Computed values

* Mg at the Σ13 (431)[-111] symmetric tilt grain boundary in fcc Cu, substituting for Cu 1.6 Å from the boundary plane, one solute atom per 0.98 nm²: DFT (r2SCAN) (remark: this method missed its lab check) E_seg vs. substitutional solute in bulk Cu (E_seg < 0: segregation favored) -0.54 eV